Computed values

At the PBEsol level, diffusion of the interstitial H along the Σ5 (210)[001] symmetric tilt grain boundary in fluorite NiSi2 (remark: not checked against measurements) shows a defect segregation energy with respect to bulk NiSi2 (negative = bound) of -1.15 eV.

According to RPBE, diffusion of the Ni self-interstitial along the coincidence interface of Si-terminated NiSi2(111) with N-terminated TiN(111) (lattices matched 7:12 by surface cells, in-plane rotation 10.9°, TiN lattice strained to fit by -2.8% and -2.8%) (remark: the same calculation in r2SCAN missed its lab check; an idealized interface) has a defect segregation energy with respect to bulk NiSi2 (negative = bound) of -1.27 eV.